Simulation summary

Formula & Space group & Theory & Elastic constant C44 [GPa] & Poisson's ratio (Hill average) & Longitudinal speed of sound in a polycrystal [km/s] & Transverse speed of sound in a polycrystal [km/s] & Elastic Debye temperature [K] \\
\hline
rhombohedral TlLuTe$_{2}$ & R$\bar{3}$m, No. 166 & PET-OMat-S (machine-learned potential) & 22.70 & 0.253 & 2.695 & 1.549 & 157.7 \\